r2SCAN run on Mg2InGa3 (C2/c) finished: optical dielectric constant (real part, 633 nm) = -43, imaginary part of the dielectric function at 633 nm = 22
r2SCAN run on Ni2Cu (I4/mmm) finished: optical dielectric constant (real part, 633 nm) = -14, imaginary part of the dielectric function at 633 nm = 19
r2SCAN run on Ti4Zn2O (Fd-3m) finished: optical dielectric constant (real part, 633 nm) = 4.4, imaginary part of the dielectric function at 633 nm = 21
r2SCAN run on Sr2ZrPd3Sb4 (P-4m2) finished: optical dielectric constant (real part, 633 nm) = 5.3, imaginary part of the dielectric function at 633 nm = 11
r2SCAN run on Sr3Pt2 (R-3) finished: optical dielectric constant (real part, 633 nm) = 0.29, imaginary part of the dielectric function at 633 nm = 10
r2SCAN run on RhPdGe (Pnma) finished: optical dielectric constant (real part, 633 nm) = 2.1, imaginary part of the dielectric function at 633 nm = 21
r2SCAN run on LaTaB4 (P6/mmm) finished: optical dielectric constant (real part, 633 nm) = 1.6, imaginary part of the dielectric function at 633 nm = 23
r2SCAN run on ScZrIr (Pnma) finished: optical dielectric constant (real part, 633 nm) = 5.9, imaginary part of the dielectric function at 633 nm = 17
r2SCAN run on Ba2Mg2Al15 (R-3m) finished: optical dielectric constant (real part, 633 nm) = -25, imaginary part of the dielectric function at 633 nm = 29
r2SCAN run on Ti4Rh5In (P4/mmm) finished: optical dielectric constant (real part, 633 nm) = 5.4, imaginary part of the dielectric function at 633 nm = 17
r2SCAN run on La2Pt3Cu (Fmmm) finished: optical dielectric constant (real part, 633 nm) = 14, imaginary part of the dielectric function at 633 nm = 19
r2SCAN run on SrGe3 (I4/mmm) finished: optical dielectric constant (real part, 633 nm) = -5.6, imaginary part of the dielectric function at 633 nm = 15
r2SCAN run on TbMnSi (Pnma) finished: optical dielectric constant (real part, 633 nm) = 4.1, imaginary part of the dielectric function at 633 nm = 14
r2SCAN run on Ba3CaAg4 (P4/mmm) finished: optical dielectric constant (real part, 633 nm) = 2.4, imaginary part of the dielectric function at 633 nm = 8.1
r2SCAN+rVV10 run on Y4GeTe3 (I4/mmm) finished: optical dielectric constant (real part, 633 nm) = 5.4, imaginary part of the dielectric function at 633 nm = 7.0
r2SCAN run on SrCaMg2Sn2 (P-3m1) finished: optical dielectric constant (real part, 633 nm) = 13, imaginary part of the dielectric function at 633 nm = 26